DFT results

Calculations on a S_{P} center (site 6 of 8) in ordered In0.5Ga0.5P (#160) (12.5% S doping) with DFT-r2SCAN yield a lattice constant a of 4.012 Å, a lattice constant c of 80.60 Å, a mean distance from the doped site to its 4 nearest neighbours of 2.591 Å and a change in volume per atom of 1.863 %.
With DFT-r2SCAN, we obtain for Zn substituting for Ge in FeGe2 (I4/mcm) (1 in 16) a density of states within about 0.4 eV of the Fermi level of 0.406 states/eV per atom, a spin polarisation near the Fermi level of -10.50 %, a net spin moment of the cell of 13.67 μB and a largest spin moment on one atom of 2.064 μB.
Calculations on the (010) facet of cadmium mercury zinc sulfide Cd2HgZn2S5 (#8) (7.9-Å-thick slab) with DFT (LDA) yield an electron affinity of 4.48 eV.
In experiments on CSi (P63mc), the band gap is 3.2 eV (2H). Calculations on wurtzite CSi with DFT-HSE06 yield a computed widest gap near the Fermi level of 3.162 eV and a computed gap between filled and empty levels of 3.162 eV.
With r2SCAN+D3(BJ), we obtain for Y5Sc4In4 (I4/m) a volume of 26.9 Å³ per atom.
With HSEsol, we obtain for the (101) facet of Hf4InSn intermetallic (#124) (4.3-Å-thick slab) a computed band gap of 0.00 eV.
Calculations on a neutral Yb vacancy in YbCd2Sb2 (P-3m1) (30-atom cell) with DFT-PBEsol yield a density of states within about 0.4 eV of the Fermi level of 0.248 states/eV per atom.
Calculations on Cd3SeTe2 (P2) with M06-HF yield a computed widest gap near the Fermi level of 6.148 eV and a computed gap between filled and empty levels of 6.148 eV.